Calculated properties

compound	case	method	remark	result
amorphous SiO2 with 4.1 OH per nm²	etch step (*O)3SiF + HF(g) + HF(g) → (*O)2SiF2 + *OH + HF(g) (HF breaking the Si-O back bond, with a second HF as the proton's relay), at a site where one Si atom starts bonded to F at 1.59, O at 1.60, O at 1.62, O at 1.63 Å, 1.45 nm² cell	RPBE//r2SCAN+rVV10	not checked against measurements; a better way to the gas may need less; one patch of a glass that a learned potential made; one site of one small amorphous model; the reference surface relaxed to a lower form; the surface is metastable, as it has a lower form	E_des of the gaseous product 0.19 eV
Ge(100)-(2×1), with one F on each dimer atom	etch step (*Ge)GeF3 + Br(g) → *Ge• + GeBrF3(g) (Br• breaking the last Ge-Ge back bond; once the site has reacted with 2 F2), 1.28 nm² cell	HSE06-D3(BJ)//r2SCAN+rVV10	not checked against measurements; other bonds change too	E_des of the gaseous product 0.65 eV
a-Si3N4 (NH2 areal density = 4.3 nm⁻², NH areal density = 4.3 nm⁻²)	etch step (*N)3Si(NH2) + HF(g) + NH3(g) → (*N)2SiF(NH2) + *NH + NH3(g) (HF breaking the Si-N back bond, with NH3 as the proton's relay), Si site with initial Si-N bond lengths of 1.73, 1.73, 1.79 and 1.79 Å, cleavage of the 1.79 Å bond, 1.16 nm² surface cell	r2SCAN+rVV10	not checked against measurements; a better way to the gas may need less; its edge-sharing tetrahedra may be unusually reactive; one patch of a glass that a learned potential made; one site of one small amorphous model; other bonds change too; the product has a lower form; the surface is metastable, as it has a lower form	desorption energy of the gas-phase product 0.35 eV
bare monoclinic WO3(001)	etch step *W + *OH + HF(g) → *W-F + H2O(g) (HF turning OH into H2O; once the site has reacted with 1 HF), 1.08 nm² cell	ωB97M-V//r2SCAN+rVV10	not checked against measurements; a better way to the gas may need less	E_des of the gaseous product 2.25 eV
bare GaAs(110)	etch step *Ga + *AsH2 + HBr(g) → *Ga-Br + AsH3(g) (HBr turning AsH2 into AsH3; once the site has reacted with 2 HBr), 1.35 nm² cell	rev-vdW-DF2//r2SCAN+rVV10	not checked against measurements; a better way to the gas may need less	desorption energy of the gas-phase product 0.84 eV
H-terminated Si(100)-(2×1) with one H per dimer atom	reaction Si-H* + VCl4 → Si-VCl3* + HCl (ligand exchange on a hydrogen-ended surface), cell cross-section 1.18 nm² parallel to the surface	HSE06-D3(BJ)//r2SCAN+rVV10 with a CCSD(T) cluster correction	not checked against measurements	product desorption energy 0.14 eV
amorphous InGaZnO4 with 6.9 OH per nm²	reaction O-SiMe2(NMe2)* + H2O → O-SiMe2(OH)* + HNMe2 (co-reactant's ligand exchange; following O-H* + SiMe2(NMe2)2 → O-SiMe2(NMe2)* + HNMe2; the grafted Si is bonded to one O of the surface), 1.16 nm² cell	HSE06-D3(BJ)//r2SCAN+rVV10	not checked against measurements; includes a rearrangement after desorption; one patch of a glass that a learned potential made; the by-product is still bonded	gaseous product desorption energy -0.64 eV